Calculated properties

ordered Mo$_{0.25}$W$_{0.75}$ (space group Immm)
functional: DFT-r2SCAN
remark: without LO-TO splitting
highest Γ-point phonon frequency: 257 1/cm

BAl$_{2}$N$_{3}$ (space group Cc), +1% (100) biaxial strain
functional: DFT-PBEsol
remark: without LO-TO splitting
highest Γ-point phonon frequency: 838 1/cm

Mg4CdTe5 (space group R3m)
functional: DFT-PBEsol
remark: without LO-TO splitting
highest Γ-point phonon frequency: 277 1/cm

V4GeSn3 (space group Amm2)
functional: DFT-PBEsol
remark: without LO-TO splitting
highest Γ-point phonon frequency: 297 1/cm

Mg2Zn3Te5 (space group I-4m2), +1.5% uniaxial strain along [110], other dimensions held
functional: DFT-PBEsol
remark: without LO-TO splitting
highest Γ-point phonon frequency: 294 1/cm

BaMgBiF (space group P4/nmm), +2% (001) biaxial strain, out-of-plane dimension fixed
functional: DFT-PBEsol
remark: without LO-TO splitting
highest Γ-point phonon frequency: 256 1/cm

Ni$_{3}$GaSi$_{2}$ (space group P6/mmm)
functional: MACE-MPA-0 (machine-learned potential)
remark: without LO-TO splitting
highest Γ-point phonon frequency: 384 1/cm

Ag$_{2}$SiSe$_{2}$Te (space group Cmc2$_{1}$)
functional: PET-OMat-S (machine-learned potential)
remark: without LO-TO splitting
highest Γ-point phonon frequency: 412 1/cm

antifluorite dipotassium telluride, uniaxial strain ε = +1.5% along [001]
functional: DFT-PBEsol
remark: without LO-TO splitting
highest Γ-point phonon frequency: 111 1/cm

YPdZnGe$_{2}$ (space group I$\bar{4}$m2)
functional: MACE-MPA-0 (machine-learned potential)
remark: without LO-TO splitting
highest Γ-point phonon frequency: 241 1/cm

Ga$_{7}$N$_{2}$P$_{2}$As$_{3}$ (space group R3m), +1.5% (0001) biaxial strain, out-of-plane dimension fixed
functional: DFT-PBEsol
remark: without LO-TO splitting
highest Γ-point phonon frequency: 569 1/cm

NiAg$_{3}$In$_{2}$ (space group P$\bar{3}$m1)
functional: DFT-HSE06
remark: without LO-TO splitting
highest Γ-point phonon frequency: 158 1/cm

HgZnCdSe3 (space group Cc), +2% uniaxial strain along [010], other dimensions held
functional: DFT-PBEsol
remark: without LO-TO splitting
highest Γ-point phonon frequency: 202 1/cm

Ga3P2As (space group Pmm2)
functional: DFT-r2SCAN
remark: without LO-TO splitting
highest Γ-point phonon frequency: 381 1/cm

Li2TlAsI6 (space group R-3), +2% uniaxial strain along [0001], other dimensions held
functional: DFT-PBEsol
remark: without LO-TO splitting
highest Γ-point phonon frequency: 250 1/cm

AgScSe$_{2}$ (space group I$\bar{4}$2d), in the AgInSe$_{2}$ lattice
functional: PET-MAD-S 1.6 (machine-learned potential)
remark: without LO-TO splitting
highest Γ-point phonon frequency: 263 1/cm

Sr2Ru4Ge2AsP (space group Amm2)
functional: MACE-MPA-0 (machine-learned potential)
remark: without LO-TO splitting
highest Γ-point phonon frequency: 330 1/cm

InAl$_{5}$As$_{4}$Sb$_{2}$ (space group P3m1)
functional: DFT-PBEsol
remark: without LO-TO splitting
highest Γ-point phonon frequency: 350 1/cm

VTa$_{2}$W$_{3}$ (space group P4/mmm)
functional: DFT-PBEsol
remark: without LO-TO splitting
highest Γ-point phonon frequency: 300 1/cm

BiSAt (space group P2$_{1}$/m), uniaxial strain ε = +1.5% along [100]
functional: HSE06+D3(BJ)
remark: without LO-TO splitting
highest Γ-point phonon frequency: 259 1/cm

ZrMo$_{3}$S$_{5}$Te$_{3}$ (space group P3m1)
functional: rVV10
remark: without LO-TO splitting
highest Γ-point phonon frequency: 406 1/cm

Au2CoSnS4 (space group I-42m)
functional: DFT-r2SCAN
remark: without LO-TO splitting
highest Γ-point phonon frequency: 350 1/cm

ordered Cd$_{0.125}$Zn$_{0.875}$Te (space group P3m1)
functional: DFT-r2SCAN
remark: without LO-TO splitting
highest Γ-point phonon frequency: 200 1/cm

BaSr$_{2}$Ga$_{4}$O$_{9}$ (space group R32)
functional: DFT-r2SCAN
remark: doubtful; without LO-TO splitting
highest Γ-point phonon frequency: 732 1/cm

Sn$_{2}$SiC (space group P3m1), uniaxial strain ε = +2% along [0001]
functional: DFT-r2SCAN
remark: without LO-TO splitting
highest Γ-point phonon frequency: 526 1/cm

InHCl2 (space group R-3m)
functional: DFT-PBEsol
remark: without LO-TO splitting
highest Γ-point phonon frequency: 836 1/cm

ordered Hf$_{0.5}$Zr$_{0.5}$RuSn (space group P$\bar{4}$m2)
functional: DFT-r2SCAN
remark: without LO-TO splitting
highest Γ-point phonon frequency: 182 1/cm

Rb$_{3}$AlGa$_{2}$O$_{6}$ (space group C2/m)
functional: MACE-MPA-0 (machine-learned potential)
remark: without LO-TO splitting
highest Γ-point phonon frequency: 504 1/cm

dibarium germanate (space group Fddd)
functional: DFT-r2SCAN
remark: without LO-TO splitting
highest Γ-point phonon frequency: 729 1/cm

Hf$_{2}$ZrSnSe$_{8}$ (space group P3m1), shear strain of +2.4% between the [11$\bar{2}$0] and [0001] directions
functional: r2SCAN+D3(BJ)
remark: without LO-TO splitting
highest Γ-point phonon frequency: 267 1/cm

LaYSc$_{2}$Au$_{4}$Al$_{4}$ (space group C2/m), in the LaYSc$_{2}$Au$_{4}$Ga$_{4}$ lattice
functional: PET-OMAD-S (machine-learned potential)
remark: without LO-TO splitting
highest Γ-point phonon frequency: 335 1/cm

ordered InP$_{0.75}$Sb$_{0.25}$ (space group Amm2), +1.5% (100) biaxial strain
functional: PET-MAD-S 1.6 (machine-learned potential)
remark: without LO-TO splitting
highest Γ-point phonon frequency: 299 1/cm